Calculated properties

[HISS] rhombohedral perovskite AlLaO3, V_Al center, μ_tot(q = +2) = 3 μB, μ_tot(q = +1) = 2 μB (remark: the same atoms are lower as another defect; the spin is unsure; this method missed its lab check): transition level ε(2+/+) measured from the VBM = 1.07 eV, transition level ε(2+/+) measured down from the CBM = 5.09 eV
[DD-PBE0 on HSE06 geometries] α-quartz SiO2 [P3221], Ga on Si's site next to interstitial Cu, charge -1, spin 1/2, about C1 symmetry, nucleus: O with 2 Si at 1.62 Å, 3.0 Å from the atom with the most spin (remark: this charge is never the stable one): ¹⁷O isotropic hyperfine coupling constant = -17.0 MHz, axial component of the ¹⁷O hyperfine tensor, (A∥ − A_iso)/2 = -1.86 MHz, quadrupolar coupling constant χ of oxygen-17 = -5.72 MHz, spin-up minus spin-down electron count in the atom's Voronoi cell = 0.022 electrons
[PBEsol ΔSCF on r²SCAN+rVV10 geometries] AlN(10-10), with one F on each top Al and one H on each top N, surface Al atom (bonded to 3 N, and to Cl of the adsorbate; 1.5 Å below the adsorbate-free surface's top heavy atom) beside reacted BCl3 (split into BCl2F (with F from the slab, with no bond to the surface) and Cl (on Al)), coverage 1.08 per nm² (remark: its lab check passed, but had no case like this; its calibration, in a metal, may not carry over; other products may be lower): EB(Al 2p3/2) (adsorbate-free surface E_vac = 0, calibrated to one experimental line) = 80.09 eV
[r²SCAN+rVV10 on rev-vdW-DF2 geometries] bare Ta(110), ordered monolayer of the amine C12H27N (R-NH2 → RNH2*, R = dodecyl) (remark: not checked against measurements; a small difference, which magnifies errors): reaction energy per additional molecule as coverage goes from 3.72 to 4.35 nm⁻² (negative if favourable) = -1.3 eV, reaction energy per additional molecule as coverage goes from 4.35 to 5.21 nm⁻² (negative if favourable) = -1.7 eV
[PBEsol] bare molybdenum (110) substrate, band of the rock of CH3 bonded to N (the 2nd highest in wavenumber of 4 such; one mode per cell) at the reacting site after the step SiMe3(NMe2) → SiMe3* + NMe2*, cell area 1.1 nm² (remark: such values missed their lab check in r2SCAN+rVV10; the product may have lower forms): harmonic vibrational frequency = 1073 1/cm
[CCSD(T)//ωB97X-D3(BJ)] gas-phase dissociative ionization e⁻ + GeEt4 → GeEt3⁺ + C2H5 + 2 e⁻ (remark: not checked against measurements): 0 K thermochemical limit for the reaction = 9.46 eV
[RPBE on r²SCAN geometries] NbC [Fm-3m, cubic], Cr_i center (remark: not checked against measurements; the ideal crystal is unstable in this method): solution energy of Cr relative to bulk Cr = 5.68 eV
[HSE06 on r²SCAN geometries] low-density non-crystalline InGaZnO4 (mass density 5.24 g/cm³), Zn atom (neighbours O at 1.93, 1.94 and 1.98 Å; H at 1.71 Å; nearest metal Zn at 2.87 Å; 1.71 Å from the defect) at an O vacancy holding one H (charge 0; as H on metal; the missing O was bonded to 2 Ga and 1 Zn; nearest metals Zn at 1.6 Å, Ga at 1.9 Å, Ga at 2.7 Å, Zn at 2.8 Å and Zn at 3.6 Å) (remark: not checked against measurements; a learned potential made the glass; the isotropic part lacks core polarization; this form is never the stable one in HSE06): ⁶⁷Zn isotropic hyperfine parameter A_iso = 23.8 MHz, principal ⁶⁷Zn HFCC (smallest in magnitude) = 21.7 MHz, zinc-67 principal hyperfine parameter A of intermediate magnitude = 22.2 MHz, principal value of A(⁶⁷Zn) with the largest magnitude = 27.4 MHz
[RPBE on r²SCAN geometries] WN [Pm-3m, cubic], La_i center (remark: not checked against measurements; a lower resting form isn't counted): solution energy of La relative to bulk La = 3.83 eV
[LAK ΔSCF on r²SCAN geometries] amorphous In-Ga-O with In:Ga = 1:5, Ga atom (with a share of the trapped electrons; neighbours O at 1.89, 1.91 and 1.94 Å; nearest metal Ga at 2.41 Å; 4.45 Å from the defect) at interstitial H (charge -1; as a hydroxyl; nearest metals Ga at 2.3 Å, Ga at 2.5 Å, Ga at 2.6 Å, Ga at 2.7 Å and Ga at 2.7 Å) (remark: not checked against measurements; a learned potential made the glass; metals trap two of the electrons, and in HSE06 such forms are almost never as stable as charge +1; includes a lasting rearrangement of the glass; without the cell's charged background, about 0.2 eV higher per unit of positive charge): gallium 2p core-level binding energy minus its mean value in the film without defects = -0.68 eV
[r2SCAN] 2H-MoS2 [P6_3/mmc, hexagonal], V_Mo–H_i complex, 2H phase, experimental lattice parameters, -3 charge state, Cs symmetry (remark: the structure may be metastable in r2SCAN): d(H–S) at the defect = 1.354 Å, net μ_spin = 0 μB
[r2SCAN] oxygen vacancy with incorporated fluorine near the interface between amorphous HfO2 and the amorphous Al2O3 beneath it, 1.9 angstroms inside the HfO2 (amorphous) from interface 1 (remark: one site in one model; a metastable level in HSE06; the glass itself may hold the carrier; a nearby site is lower; a lower state of another sort isn't counted; the same calculation in HSE06 missed its lab check): trap energy ET − EV for the +1/0 transition, with respect to the a-HfO2 valence band = 3.65 eV
[HSE06 on r²SCAN geometries] amorphous indium gallium zinc oxide with an atomic ratio of In:Ga:Zn = 1:1:2, Zn atom (with a share of the trapped electrons; neighbours O at 1.97, 2.05 and 2.12 Å; nearest metal In at 2.60 Å; 2.46 Å from the defect) at interstitial H (charge -1; as a hydroxyl; nearest metals Zn at 2.5 Å, Zn at 2.5 Å, Zn at 2.7 Å, Ga at 2.8 Å and In at 3.1 Å) (remark: such values missed their lab check; a learned potential made the glass; it may ionize in a larger cell; metals trap two of the electrons, and in HSE06 such forms are almost never as stable as charge +1; includes a lasting rearrangement of the glass): ⁶⁷Zn C_Q = 31.3 MHz, electric field gradient asymmetry parameter = 0.69
[r²SCAN on HSE06 geometries] alpha-Al2O3 [R-3c], Zn on Al's site next to Zr on Al's site, charge +1, spin 1/2, about C1 symmetry: summed spin population Σρ(Al) = -0.02 electrons, summed spin population Σρ(O) = 0.98 electrons, summed spin population Σρ(Zn) = 0.04 electrons, summed spin population Σρ(Zr) = 0.00 electrons
[r2SCAN] MoP [P-6m2, hexagonal], bound C–vacancy pair, with the vacancy on the Mo site,, 3 P and 1 Mo around the carbon atom: smallest ħω of the three localized C modes in a rigid host lattice = 65 meV, C LVM energy (middle of 3 modes, fixed host) = 98 meV, vibrational quantum hν of C in a rigid host (stiffest of three modes) = 98 meV
[harmonic transition-state theory on rev-vdW-DF2] reaction Al(acac)I* → Al(acac)* + I* on Al-terminated NiAl(100), acac: acetylacetonate (remark: this method missed its lab check on barriers; close to its periodic image, so may depend on the cell's size): log10(kf/s⁻¹) at 200 °C = 8.5, log10(kf/s⁻¹) at 300 °C = 9.3, log10(kf/s⁻¹) at 400 °C = 9.9, log10 of the site-normalized backward rate constant in s⁻¹ at unit coverages, 300 °C = 10.3